Calculated properties

4H-SiC in No. 186, oxygen–silicon defect pair (O_C–Si_C), 4H polytype, charge +2, on the C site with 4 Si at 1.88 to 1.90 Å and the C site with 4 Si at 1.89 Å
functional: r2SCAN meta-GGA
remark: such values missed their lab check; the frozen core may make Si's shifts 10 to 20% too large
Si 2p XPS binding energy shift from the pristine host (initial-state approximation, one atom 1.2 Å away from the defect center): 1.16 eV
Si 2p XPS binding energy shift from the pristine host (initial-state approximation, one atom 1.6 Å away from the defect center): -1.92 eV
Si 2p XPS binding energy shift from the pristine host (initial-state approximation, one atom 2.3 Å away from the defect center): 1.90 eV
mean initial-state Si 2p binding energy shift of 2 atoms at 2.8 Å from the defect centre, relative to the pristine crystal: 0.17 eV
mean initial-state Si 2p binding energy shift of 2 atoms at 3.0 Å from the defect centre, relative to the pristine crystal: 1.69 eV
Si 2p XPS binding energy shift from the pristine host (initial-state approximation, one atom 3.6 Å away from the defect center): 0.18 eV